Computed values

Within transition-state theory on HSE06-D3(BJ)//r2SCAN+rVV10, the reaction SiH2Cl2(g) → SiH2Cl* + Cl* (dissociative adsorption) at neighbouring atoms of two dimers in one row (bare Ge and bare Ge) on Si(001)-(2×1):H surface, apart from the reacting sites (2.36 nm² slab cell) (remark: r2SCAN+rVV10 missed its lab check on barriers; a barrierless path may exist) is found to have a log10 k (s⁻¹) for barrier crossing from the adsorbed state, 800 °C of 11.1 and a log10 k (s⁻¹) for barrier crossing from the adsorbed state, 1000 °C of 11.2.

The etch step (*O)2Si(OH)2 + HF(g) + H2O(g) → (*O)2SiF(OH) + H2O(g) + H2O(g) (HF replacing OH, with H2O as the proton's relay) on amorphous SiO2 surface with 4.1 OH nm⁻² (Si site with initial Si–O bond lengths of 1.60, 1.63, 1.64 and 1.64 Å, cell area 1.45 nm²) was studied in transition-state theory on HSE06-D3(BJ)//r2SCAN+rVV10 (remark: r2SCAN+rVV10 missed its lab check on barriers; one patch of a glass that a learned potential made; one site of one small amorphous model; the products lie above the transition state; the surface is metastable, as it has a lower form), where its log10 k (k in s⁻¹) at 25 °C, starting from the adsorbed state equals -1.6, its log10 k (k in s⁻¹) at 250 °C, starting from the adsorbed state equals 3.8 and its log10 k (k in s⁻¹) at 600 °C, starting from the adsorbed state equals 6.7.

Within transition-state theory on HSE06-D3(BJ)//r2SCAN+rVV10, the reaction SiCl2(g) + H* → SiHCl2* (insertion in a surface bond) at a surface Si atom on hydrogen-covered silicon (001) 2×1 surface (2.36 nm² slab cell) (remark: not checked against measurements) is found to have a log10 k (s⁻¹) for barrier crossing from the adsorbed state, 800 °C of 9.0 and a log10 k (s⁻¹) for barrier crossing from the adsorbed state, 1000 °C of 9.5.